Computed values

Calculations on PrCo4B (P6/mmm) with r2SCAN yield a bulk modulus B_0 of 153 GPa.
With r2SCAN, we obtain for Co2CrAl (Fm-3m) an average Co Bader charge of -1.30 e, an average Cr Bader charge of 0.65 e and an average Al Bader charge of 1.95 e.
Calculations on Mo6O24Rb8Zr (C2/m) with r²SCAN shifted to the HSE06 gap yield a refractive index at 589 nm in a direction 49° from the a axis of 1.84, a b-axis refractive index at 589 nm of 1.85 and a refractive index at 589 nm at 31° to the c axis of 1.88.
With r²SCAN+rVV10, we obtain for Ca4GeI4 (C2/m) a m_e*[010] of 0.38 mₑ, an electron effective mass m_e* at 5° to [10−1] of 0.49 mₑ and a m_e* at 20° from the ab-plane normal of 0.68 mₑ.
With r2SCAN, we obtain for Ga5IrSc3 (P-62m) a real permittivity ε′ at 633 nm of 12 and an imaginary relative permittivity (2nk) at 633 nm of 20.
With HSE06, we obtain for Cd2Cl9Rb3Sr (P-3m1) a computed E_g (direct) of 4.67 eV and a computed band-gap energy (incl. SOC) of 4.64 eV.
Calculations on TlCrI4 (C2/c) with r²SCAN+U+rVV10 yield a Cr–I nearest-neighbor distance of 2.72 Å and a Tl–I nearest-neighbor distance of 3.34 Å.
With r2SCAN, we obtain for AgMg16Sr2 (R3m) a DOS at E_F of 0.47 per eV per atom.
Calculations on MnNiSb4 (P2/m) with r2SCAN (remark: metallic, and in good metals electrons carry most of the heat) yield a bulk-to-shear modulus ratio of 1.87, a v_l of 3.93 km/s, a transverse elastic wave velocity v_t of 2.20 km/s, a Debye sound velocity v_D of 2.44 km/s, a characteristic Debye temperature Θ of 257 K and a theoretical minimum κ_L of 0.58 W/(m K).
With r²SCAN+rVV10, we obtain for RaRbS4V (P2_1/m) a heat of formation of -1.60 eV atom⁻¹.
With r²SCAN+rVV10, we obtain for I3InLiRb (P2_1/m) an occupied I 5p band center relative to the valence band maximum of -1.96 eV.
Calculations on Co2FeGa (Fm-3m) with r2SCAN yield an unscreened Drude plasma frequency ħω_p of 5.98 eV, a lowest bulk plasmon energy of 1.14 eV, a width of the transparent region above the plasmon frequency of 0.00 eV, a total solar absorptance of an opaque surface of 40 %, a visible transmittance T_vis at a film thickness of 10 nm of 13 % and a mean interband ε″ (800–2500 nm) of 4.6.